crystal, space group, theory, remark, ΔHf [eV/atom]
Rh₄MgCa₃N₄, I4/mmm, DFT (r2SCAN), -, -0.59
SbGa3P3As, R3m, DFT-PBEsol, -, -0.13
GaCoLa₂Sb, P4/mmm, DFT (r2SCAN), -, -0.75
SnGeSi₂O₈, Immm, MS2, -, -2.25
In₂BaTe₄, I422, rev-vdW-DF2, doubtful: it includes the strain energy of another functional's geometry, -0.74
Rh3IrAl4, P4/mmm, optB88-vdW, -, -1.04
Nb₂HfCN₂, Immm, GAM, -, -0.45
Mg₄P₂O, I4/mmm, MACE-MPA-0 (machine-learned potential), -, -1.17
AgCu, P6̄m2, RPA@r2SCAN, -, 0.10
AlNaS₂, P4̄m2, DFT (LDA), -, -1.30
Sc₂CaSrN₂O₂, Pm, N12, -, -2.00
Li₃SbS₃Te, R3m, DFT (r2SCAN), -, -0.84
Ni₂Co₃Ru, P3m1, optB88-vdW, doubtful: it includes the strain energy of another functional's geometry, 0.09
V₄HfSe₁₀, P3̄m1, r2SCAN+rVV10, -, -0.95
Hg₃BeS₄, P4̄3m, hybrid DFT (HSE06), -, -0.44
Ga₂InBSb₄, R3m, hybrid DFT (HSE06), -, 0.07